First-principles data

## a-Si:H (10% H, H12Si108 cell), one NH3 molecule, guest stationary in the most stable position of one cell, its centre 2.37 Å from the nearest atom of the empty glass, nearest guest–host pair N–Si at 2.13 Å
r²SCAN+rVV10 results
remark: a learned potential made the glass
maximum guest harmonic frequency in the frozen-host approximation: 3430 cm-1
2nd highest harmonic frequency from the guest-only partial Hessian: 3400 cm-1
3rd highest harmonic frequency of the guest (host atoms fixed): 3280 cm-1
4th highest harmonic frequency of the guest (host atoms fixed): 1580 cm-1
5th highest harmonic frequency of the guest (host atoms fixed): 1580 cm-1
6th highest harmonic frequency of the guest (host atoms fixed): 1210 cm-1

## SiOCN (amorphous, 11 at% H, model formula Si40O40N18C10H14), one He atom, guest stationary in the most stable position of one cell, its centre 2.91 Å from the nearest atom of the empty glass, nearest guest–host pair He–H at 2.92 Å
r²SCAN+rVV10 results
remark: the glass is a bond-switching model
maximum guest harmonic frequency in the frozen-host approximation: 70 cm-1
2nd highest harmonic frequency from the guest-only partial Hessian: 70 cm-1